Crystal  Space group  Case  Functional  Remark  Result
TaSi2  No. 180  Ru dissolved, element-rich limits at μi = μi(pure element) or where a vacancy formation energy reaches zero, other compounds neglected  optB86b-vdW on r2SCAN geometries  the same calculation in r2SCAN missed its lab check; this route is in doubt  equilibrium activation energy Q for diffusion via Ta vacancies in the Ta-rich limit, measured from its lowest-energy site 8.44 eV; equilibrium activation energy for diffusion by the Ta vacancy mechanism, relative to its most stable site (Si-rich limit) 7.08 eV
Ta2N  No. 162  Ru dissolved, element-rich limits at μi = μi(pure element) or where a vacancy formation energy reaches zero, other compounds neglected  r2SCAN meta-GGA  this method missed its lab check  equilibrium activation energy Q for diffusion via Ta vacancies in the Ta-rich limit, measured from its lowest-energy site 5.37 eV; equilibrium activation energy for diffusion by the Ta vacancy mechanism, relative to its most stable site (N-rich limit) 3.83 eV
Ta4N3  No. 139  Al dissolved, ordered structure, rich conditions bounded by elemental reservoirs or zero-cost vacancies, competing compounds excluded  optB86b-vdW on r2SCAN geometries  the same calculation in r2SCAN missed its lab check  equilibrium activation energy Q for diffusion via Ta vacancies in the Ta-rich limit, measured from its lowest-energy site 4.41 eV; equilibrium activation energy for diffusion by the Ta vacancy mechanism, relative to its most stable site (N-rich limit) 3.62 eV
TaN  P-6m2  dissolved Mo, rich limits set by the pure elements or spontaneous vacancies, ignoring other compounds  optB86b-vdW on r2SCAN geometries  the same calculation in r2SCAN missed its lab check  equilibrium activation energy Q for diffusion via Ta vacancies in the Ta-rich limit, measured from its lowest-energy site 7.09 eV; equilibrium activation energy for diffusion by the Ta vacancy mechanism, relative to its most stable site (N-rich limit) 4.42 eV
TaC  No. 225  Li dissolved, element-rich limits at μi = μi(pure element) or where a vacancy formation energy reaches zero, other compounds neglected  r2SCAN meta-GGA  this method missed its lab check; may not be converged with the cell's size; this route is in doubt  equilibrium activation energy Q for diffusion via Ta vacancies in the Ta-rich limit, measured from its lowest-energy site 7.51 eV; equilibrium activation energy for diffusion by the Ta vacancy mechanism, relative to its most stable site (C-rich limit) 6.88 eV